First-principles data

Formula  Symmetry  Theory  Absolute value of the piezoelectric charge constant d33 along the c axis [pC/N]
Mg16TeS15  I-43m  r²SCAN, for one domain at 0 K  0.0